First-principles data

1. amorphous In-Ga-Zn oxide (In:Ga:Zn = 1:3:2), Ga atom (neighbours O at 1.85, 1.86, 1.87 and 1.91 Å; nearest metal Zn at 2.88 Å; 2.62 Å from the defect) at an O vacancy (charge +2; the missing O was bonded to 3 Ga; nearest metals Ga at 2.3 Å, Ga at 2.6 Å, Ga at 2.8 Å, Ga at 2.8 Å and Zn at 2.9 Å): r2SCAN (remark: not checked against measurements; a learned potential made the glass; without the cell's charged background, about 0.2 eV higher per unit of positive charge; with the core hole its sign may differ) initial-state Ga 1s core-level binding energy shift relative to the Ga average in the defect-free film 0.41 eV, initial-state Ga 1s core-level binding energy shift relative to the same atom in the defect-free structure 0.33 eV
2. a-InGaZnO (In:Ga:Zn = 3:2:1), Ga atom (bonded to 5 O; 3.95 Å from the defect) at interstitial H (charge +1; as a hydroxyl; nearest metals Ga at 2.4 Å, In at 2.6 Å, Zn at 2.6 Å, Ga at 2.8 Å and In at 3.1 Å): r2SCAN (remark: not checked against measurements; a learned potential made the glass; without the cell's charged background, about 0.2 eV higher per unit of positive charge; with the core hole its sign may differ) initial-state Ga 1s core-level binding energy shift relative to the Ga average in the defect-free film -0.14 eV, initial-state Ga 1s core-level binding energy shift relative to the same atom in the defect-free structure 0.04 eV
3. amorphous InGaZnO4 (cooled at 270 K/ps), Ga atom (bonded to 4 O; 3.82 Å from the defect) at an O vacancy holding one H (charge +1; as H on metal; the missing O was bonded to 1 In and 3 Zn; nearest metals Zn at 1.9 Å, Zn at 1.9 Å, Zn at 2.3 Å, In at 2.4 Å and Ga at 3.6 Å): r2SCAN (remark: not checked against measurements; a learned potential made the glass; without the cell's charged background, about 0.2 eV higher per unit of positive charge; with the core hole its sign may differ) initial-state Ga 1s core-level binding energy shift relative to the Ga average in the defect-free film 0.70 eV, initial-state Ga 1s core-level binding energy shift relative to the same atom in the defect-free structure 0.02 eV
4. a-InGaZnO (In:Ga:Zn = 2:1:2), Ga atom (bonded to 4 O; to 5 O without the defect; 1.97 Å from the defect) at an O vacancy (charge +2; the missing O was bonded to 2 In, 1 Ga and 1 Zn; nearest metals Zn at 1.9 Å, Ga at 2.0 Å, In at 2.4 Å, In at 2.6 Å and Ga at 3.3 Å): r2SCAN (remark: not checked against measurements; a learned potential made the glass; without the cell's charged background, about 0.2 eV higher per unit of positive charge; with the core hole its sign may differ) initial-state Ga 1s core-level binding energy shift relative to the Ga average in the defect-free film 0.17 eV, initial-state Ga 1s core-level binding energy shift relative to the same atom in the defect-free structure 0.51 eV
5. a-InGaZnO (In:Ga:Zn = 1:1:4), Ga atom (bonded to 4 O; 3.59 Å from the defect) at an O vacancy (charge 0; the missing O was bonded to 1 In and 3 Zn; nearest metals Zn at 1.5 Å, Zn at 1.7 Å, In at 1.9 Å, Zn at 2.5 Å and Zn at 3.6 Å): r2SCAN (remark: not checked against measurements; a learned potential made the glass; with the core hole its sign may differ) initial-state Ga 1s core-level binding energy shift relative to the Ga average in the defect-free film -0.56 eV, initial-state Ga 1s core-level binding energy shift relative to the same atom in the defect-free structure 0.00 eV
6. amorphous In-Ga-Zn oxide (In:Ga:Zn = 1:1:2), Ga atom (neighbours O at 1.93, 1.95, 1.98, 1.98 and 1.99 Å; nearest metal Zn at 2.81 Å), defect-free, quenched sample 6: r2SCAN (remark: not checked against measurements; a learned potential made the glass) initial-state Ga 1s core-level binding energy shift relative to the Ga average in the defect-free film 0.14 eV
7. non-crystalline In-Ga oxide of metal composition In:Ga = 2:1, Ga atom (neighbours O at 1.83, 1.83, 1.85 and 1.89 Å; nearest metal Ga at 3.06 Å; 2.13 Å from the defect) at an O vacancy (charge +2; the missing O was bonded to 3 In and 1 Ga; nearest metals In at 2.1 Å, Ga at 2.1 Å, In at 2.4 Å, In at 2.7 Å and Ga at 3.1 Å): r2SCAN (remark: not checked against measurements; a learned potential made the glass; without the cell's charged background, about 0.2 eV higher per unit of positive charge; with the core hole its sign may differ) initial-state Ga 1s core-level binding energy shift relative to the Ga average in the defect-free film 0.51 eV, initial-state Ga 1s core-level binding energy shift relative to the same atom in the defect-free structure 0.59 eV
8. non-crystalline In-Ga oxide of metal composition In:Ga = 1:1, Ga atom (bonded to 4 O; 2.35 Å from the defect) at an O vacancy (charge +2; the missing O was bonded to 1 In and 2 Ga; nearest metals Ga at 2.3 Å, Ga at 2.3 Å, Ga at 2.6 Å, Ga at 2.8 Å and In at 3.1 Å): r2SCAN (remark: not checked against measurements; a learned potential made the glass; without the cell's charged background, about 0.2 eV higher per unit of positive charge; with the core hole its sign may differ) initial-state Ga 1s core-level binding energy shift relative to the Ga average in the defect-free film 0.07 eV, initial-state Ga 1s core-level binding energy shift relative to the same atom in the defect-free structure 0.17 eV
9. non-crystalline Ga-Zn oxide of metal composition Ga:Zn = 5:1, Ga atom (bonded to 5 O; 3.50 Å from the defect) at an O vacancy (charge +2; the missing O was bonded to 3 Ga; nearest metals Ga at 2.3 Å, Ga at 2.3 Å, Ga at 2.6 Å, Ga at 2.8 Å and Ga at 3.5 Å): r2SCAN (remark: not checked against measurements; a learned potential made the glass; without the cell's charged background, about 0.2 eV higher per unit of positive charge; with the core hole its sign may differ) initial-state Ga 1s core-level binding energy shift relative to the Ga average in the defect-free film 0.19 eV, initial-state Ga 1s core-level binding energy shift relative to the same atom in the defect-free structure -0.01 eV
10. non-crystalline Ga-Zn oxide of metal composition Ga:Zn = 2:1, Ga atom (bonded to 4 O; 2.20 Å from the defect) at interstitial H (charge +1; as a hydroxyl; nearest metals Ga at 2.2 Å, Ga at 2.3 Å, Ga at 2.6 Å, Ga at 2.8 Å and Ga at 3.4 Å): r2SCAN (remark: not checked against measurements; a learned potential made the glass; without the cell's charged background, about 0.2 eV higher per unit of positive charge; with the core hole its sign may differ) initial-state Ga 1s core-level binding energy shift relative to the Ga average in the defect-free film -0.18 eV, initial-state Ga 1s core-level binding energy shift relative to the same atom in the defect-free structure 0.34 eV
11. a-InGaZnO (In:Ga:Zn = 1:2:1), Ga atom (bonded to 4 O; to 5 O without the defect; 2.31 Å from the defect) at an O vacancy holding one H (charge +1; as H on metal; the missing O was bonded to 3 Ga; nearest metals Ga at 1.9 Å, Ga at 2.3 Å, Ga at 2.3 Å, Zn at 2.5 Å and Ga at 3.4 Å): r2SCAN (remark: not checked against measurements; a learned potential made the glass; without the cell's charged background, about 0.2 eV higher per unit of positive charge; with the core hole its sign may differ) initial-state Ga 1s core-level binding energy shift relative to the Ga average in the defect-free film -0.06 eV, initial-state Ga 1s core-level binding energy shift relative to the same atom in the defect-free structure 0.15 eV
12. a-InGaZnO (In:Ga:Zn = 3:1:1), Ga atom (with a share of the trapped electrons; neighbours O at 1.92, 1.94 and 2.04 Å; nearest metal In at 2.76 Å; 1.43 Å from the defect) at an O vacancy holding one H (charge -1; as H on metal; the missing O was bonded to 3 In and 1 Ga; nearest metals Ga at 1.4 Å, In at 2.0 Å, In at 2.5 Å, In at 3.6 Å and Ga at 3.9 Å): r2SCAN (remark: not checked against measurements; a learned potential made the glass; metals trap two of the electrons, and in HSE06 such forms are almost never as stable as charge +1; without the cell's charged background, about 0.2 eV higher per unit of positive charge; with the core hole its sign may differ) initial-state Ga 1s core-level binding energy shift relative to the Ga average in the defect-free film 0.54 eV, initial-state Ga 1s core-level binding energy shift relative to the same atom in the defect-free structure 0.03 eV
13. amorphous In-Ga-Zn oxide (In:Ga:Zn = 1:4:1), Ga atom (bonded to 4 O; 3.26 Å from the defect) at interstitial H (charge -1; as H on metal; nearest metals In at 1.9 Å, In at 2.0 Å, Zn at 2.8 Å, In at 2.9 Å and Ga at 3.2 Å): r2SCAN (remark: not checked against measurements; a learned potential made the glass; usually not the lowest form at this charge; without the cell's charged background, about 0.2 eV higher per unit of positive charge; with the core hole its sign may differ) initial-state Ga 1s core-level binding energy shift relative to the Ga average in the defect-free film -0.47 eV, initial-state Ga 1s core-level binding energy shift relative to the same atom in the defect-free structure -0.17 eV
14. a-InGaZnO (In:Ga:Zn = 2:1:1), Ga atom (bonded to 4 O; 3.99 Å from the defect) at an O vacancy holding one H (charge +1; as H on metal; the missing O was bonded to 3 In and 1 Zn; nearest metals In at 1.9 Å, In at 2.2 Å, In at 2.3 Å, Ga at 3.5 Å and Zn at 3.5 Å): r2SCAN (remark: not checked against measurements; a learned potential made the glass; includes a lasting rearrangement of the glass; without the cell's charged background, about 0.2 eV higher per unit of positive charge; with the core hole its sign may differ) initial-state Ga 1s core-level binding energy shift relative to the Ga average in the defect-free film -0.13 eV, initial-state Ga 1s core-level binding energy shift relative to the same atom in the defect-free structure -0.18 eV
15. Ga2O3 in the amorphous phase, Ga atom (bonded to 5 O; 2.42 Å from the defect) at an O vacancy (charge +2; the missing O was bonded to 3 Ga; nearest metals Ga at 2.3 Å, Ga at 2.4 Å, Ga at 2.7 Å, Ga at 3.0 Å and Ga at 3.3 Å): r2SCAN (remark: not checked against measurements; a learned potential made the glass; without the cell's charged background, about 0.2 eV higher per unit of positive charge; with the core hole its sign may differ) initial-state Ga 1s core-level binding energy shift relative to the Ga average in the defect-free film 0.20 eV, initial-state Ga 1s core-level binding energy shift relative to the same atom in the defect-free structure 0.13 eV
16. a-InGaZnO (In:Ga:Zn = 4:2:3), Ga atom (bonded to 4 O; 2.46 Å from the defect) at an O vacancy (charge +2; the missing O was bonded to 1 In, 1 Ga and 1 Zn; nearest metals Zn at 2.0 Å, Ga at 2.5 Å, In at 2.5 Å, Zn at 3.2 Å and Ga at 3.6 Å): r2SCAN (remark: not checked against measurements; a learned potential made the glass; without the cell's charged background, about 0.2 eV higher per unit of positive charge; with the core hole its sign may differ) initial-state Ga 1s core-level binding energy shift relative to the Ga average in the defect-free film 0.74 eV, initial-state Ga 1s core-level binding energy shift relative to the same atom in the defect-free structure 0.60 eV
17. a-InGaZnO (In:Ga:Zn = 2:2:1), Ga atom (bonded to 5 O; 2.95 Å from the defect) at interstitial H (charge +1; as a hydroxyl; nearest metals Ga at 2.4 Å, In at 2.5 Å, Ga at 2.5 Å, Zn at 2.6 Å and Ga at 2.9 Å): r2SCAN (remark: not checked against measurements; a learned potential made the glass; without the cell's charged background, about 0.2 eV higher per unit of positive charge; with the core hole its sign may differ) initial-state Ga 1s core-level binding energy shift relative to the Ga average in the defect-free film 0.01 eV, initial-state Ga 1s core-level binding energy shift relative to the same atom in the defect-free structure 0.16 eV
18. amorphous In-Ga-Zn oxide (In:Ga:Zn = 2:1:3), Ga atom (bonded to 5 O; to 4 O without the defect; 3.25 Å from the defect) at interstitial H (charge +1; as a hydroxyl; nearest metals Zn at 2.5 Å, Zn at 2.5 Å, In at 2.7 Å, Zn at 2.7 Å and In at 3.0 Å): r2SCAN (remark: not checked against measurements; a learned potential made the glass; without the cell's charged background, about 0.2 eV higher per unit of positive charge; with the core hole its sign may differ) initial-state Ga 1s core-level binding energy shift relative to the Ga average in the defect-free film 0.04 eV, initial-state Ga 1s core-level binding energy shift relative to the same atom in the defect-free structure -0.09 eV
19. a-InGaZnO (In:Ga:Zn = 1:3:6), Ga atom (bonded to 4 O; 3.53 Å from the defect) at an O vacancy (charge 0; the missing O was bonded to 1 In, 1 Ga and 2 Zn; nearest metals Ga at 1.7 Å, Zn at 1.7 Å, Zn at 1.9 Å, In at 2.8 Å and Ga at 3.5 Å): r2SCAN (remark: not checked against measurements; a learned potential made the glass; with the core hole its sign may differ) initial-state Ga 1s core-level binding energy shift relative to the Ga average in the defect-free film 0.22 eV, initial-state Ga 1s core-level binding energy shift relative to the same atom in the defect-free structure -0.06 eV
20. a-InGaZnO (In:Ga:Zn = 2:3:1), Ga atom (bonded to 4 O; 3.32 Å from the defect) at interstitial H (charge +1; as a hydroxyl; nearest metals In at 2.7 Å, In at 2.8 Å, In at 2.9 Å, In at 2.9 Å and In at 3.0 Å): r2SCAN (remark: not checked against measurements; a learned potential made the glass; without the cell's charged background, about 0.2 eV higher per unit of positive charge; with the core hole its sign may differ) initial-state Ga 1s core-level binding energy shift relative to the Ga average in the defect-free film -0.03 eV, initial-state Ga 1s core-level binding energy shift relative to the same atom in the defect-free structure 0.09 eV
21. non-crystalline In-Ga oxide of metal composition In:Ga = 3:1, Ga atom (bonded to 4 O; 2.42 Å from the defect) at interstitial H (charge -1; as a hydroxyl; nearest metals Ga at 2.4 Å, Ga at 2.5 Å, In at 2.7 Å, Ga at 2.8 Å and In at 3.0 Å): r2SCAN (remark: not checked against measurements; a learned potential made the glass; it may ionize in a larger cell; metals trap two of the electrons, and in HSE06 such forms are almost never as stable as charge +1; includes a lasting rearrangement of the glass; without the cell's charged background, about 0.2 eV higher per unit of positive charge; with the core hole its sign may differ) initial-state Ga 1s core-level binding energy shift relative to the Ga average in the defect-free film -0.01 eV, initial-state Ga 1s core-level binding energy shift relative to the same atom in the defect-free structure 0.20 eV
22. non-crystalline Ga-Zn oxide of metal composition Ga:Zn = 1:2, Ga atom (with a share of the trapped electrons; neighbours O at 1.88, 1.89 and 1.90 Å; nearest metal Ga at 2.56 Å; 1.6 Å from the defect) at an O vacancy (charge 0; the missing O was bonded to 2 Ga and 1 Zn; nearest metals Ga at 1.6 Å, Ga at 1.6 Å, Zn at 2.9 Å, Zn at 3.4 Å and Zn at 3.4 Å): r2SCAN (remark: not checked against measurements; a learned potential made the glass; includes a lasting rearrangement of the glass; with the core hole its sign may differ) initial-state Ga 1s core-level binding energy shift relative to the Ga average in the defect-free film 0.27 eV, initial-state Ga 1s core-level binding energy shift relative to the same atom in the defect-free structure -0.06 eV
23. amorphous In-Ga-Zn oxide (In:Ga:Zn = 3:1:2), Ga atom (bonded to 4 O; 3.48 Å from the defect) at an O vacancy holding two H (charge +2; as one H on metal and a hydroxyl; the missing O was bonded to 1 In, 1 Ga and 2 Zn; nearest metals Zn at 1.7 Å, Ga at 2.0 Å, Zn at 2.1 Å, In at 3.0 Å and Ga at 3.4 Å): r2SCAN (remark: not checked against measurements; a learned potential made the glass; includes a lasting rearrangement of the glass; without the cell's charged background, about 0.2 eV higher per unit of positive charge; with the core hole its sign may differ) initial-state Ga 1s core-level binding energy shift relative to the Ga average in the defect-free film 0.09 eV, initial-state Ga 1s core-level binding energy shift relative to the same atom in the defect-free structure 0.02 eV